{"compound": "vacancy-ordered double perovskite SnCs2Cl6", "space_group": "Fm-3m", "method": "DFT-PBEsol", "εs": 6}
{"compound": "tetragonal HfO2", "method": "DFT-PBEsol", "εs": 62, "experiment": "HfO2 (phase not stated): static permittivity = 25 (bulk value)"}